Calculated properties

We ran BLYP+SOC on Mg4PdAl [No. 97] and found that its atomic volume is 20.4 A^3/atom.
When Mg2CuInSe4 [No. 8] is calculated with MACE-MPA-0 (machine-learned potential), the atomic volume is 26.2 A^3/atom.
We ran r2SCAN on Zn2HfO4 [No. 74] and found that its atomic volume is 11.7 A^3/atom.
When Cs3Au2Br [Immm] is calculated with r2SCAN, the atomic volume is 48.5 A^3/atom.
When NbPt [Pmma] is calculated with PET-OMat-S (machine-learned potential), the atomic volume is 16.6 A^3/atom.
When RuRhP [No. 216] is calculated with HSE12, the atomic volume is 13.6 A^3/atom.
We ran BEEF-vdW on SiTeI [No. 12] and found that its atomic volume is 40.8 A^3/atom.
We ran PET-OMAD-S (machine-learned potential) on MgCd2SeSTe [Cm] and found that its atomic volume is 28.2 A^3/atom.
When Mg2Zn3Al [No. 166] is calculated with r2SCAN+D3(BJ), the atomic volume is 16.3 A^3/atom.
When CaMgSc4In6 [No. 12] is calculated with HSE06, the atomic volume is 23.4 A^3/atom.
When CoPt5 [No. 123] is calculated with r2SCAN+rVV10, the atomic volume is 14.5 A^3/atom.
We ran r2SCAN+D3(BJ)-ATM on Cs2OsO2Br4 [No. 12] and found that its atomic volume is 31.9 A^3/atom.